Computed values

Within DFT (r2SCAN), the (211) surface of Nb6FeRh (Pm-3) is found to have an E_vac − EF of 3.94 eV.

Within r²SCAN+rVV10, a (121)-oriented surface of Gd3Pd4Si4 (gadolinium palladium silicide) (Immm, orthorhombic) is found to have an E_vac − EF of 3.84 eV.

A (100)-oriented surface of ScPtSi (scandium platinum silicide) (Pnma, orthorhombic) was studied in DFT (r2SCAN), where its E_vac − EF equals 2.78 eV.

A (310)-oriented surface of Ho2MgGe2 (holmium magnesium germanide) (P4/mbm, tetragonal) was studied in DFT (r2SCAN), where its E_vac − EF equals 3.68 eV.

Within DFT (r2SCAN), the trinickel silicide (110) surface (I-4, tetragonal) (no spin) is found to have an E_vac − EF of 4.98 eV.

Within DFT (r2SCAN), the Pd4SiSb (114) surface (Pnma, orthorhombic) is found to have an E_vac − EF of 4.81 eV.

Within DFT (r2SCAN), a (101)-oriented surface of Nb6Si5 (niobium silicide) (Ibam, orthorhombic) is found to have an E_vac − EF of 4.09 eV.

Within DFT (r2SCAN), a (10-12)-oriented surface of CaAl2Ge2 (calcium aluminum germanide) (P-3m1, trigonal) is found to have an E_vac − EF of 3.06 eV.

Within DFT (PBEsol), the C15 NdIr2 (111) surface is found to have an E_vac − EF of 2.96 eV.

Within r²SCAN+rVV10, the HfGeTe (001) surface (P4/nmm, tetragonal) is found to have an E_vac − EF of 4.71 eV.

Within r²SCAN+rVV10, a (112)-oriented surface of Hf-Zr-Rh compound HfZr2Rh3 (Immm, orthorhombic) is found to have an E_vac − EF of 4.19 eV.

Within DFT (r2SCAN), a (211)-oriented surface of Ca-Ir compound Ca2Ir (I4/mcm, tetragonal) is found to have an E_vac − EF of 2.96 eV.

The (101) surface of Ti5Nb2Mo5 (C2/m) was studied in DFT (r2SCAN), where its E_vac − EF equals 4.55 eV.

Within DFT (r2SCAN), a (211)-oriented surface of V-Rh-Pt compound VRh4Pt4 (I4/mmm, tetragonal) is found to have an E_vac − EF of 4.79 eV.

A (001)-oriented surface of ScTaGe (scandium tantalum germanide) (P4/nmm, tetragonal) was studied in DFT (r2SCAN), where its E_vac − EF equals 2.60 eV.

The (0001) surface of ZrTiTe3 (P-31c) was studied in r²SCAN+rVV10, where its E_vac − EF equals 3.87 eV.

A (20-21)-oriented surface of W-Os compound WOs3 (P63/mmc, hexagonal) was studied in DFT (r2SCAN), where its E_vac − EF equals 5.11 eV.

The (001) surface of Er3Zn7Ga4 (C2/m) was studied in DFT (r2SCAN), where its E_vac − EF equals 4.16 eV.

the CsCl-type LaTl (221) surface (Pm-3m, cubic) was studied in DFT (r2SCAN), where its E_vac − EF equals 3.18 eV.

the ruthenium monoboride (11-22) surface (P-6m2, hexagonal) was studied in r²SCAN+rVV10, where its E_vac − EF equals 4.45 eV.

The (0001) surface of LuPtP (P-6m2) was studied in DFT (r2SCAN), where its E_vac − EF equals 2.50 eV.

The (010) surface of K3Bi2 (C2/c) was studied in r²SCAN+rVV10, where its E_vac − EF equals 2.12 eV.

the MgZn2-type HfAl2 (11-22) surface was studied in DFT (r2SCAN), where its E_vac − EF equals 4.12 eV.

Within DFT (r2SCAN), the (102) surface of Hf3C2 (Fddd) is found to have an E_vac − EF of 3.27 eV.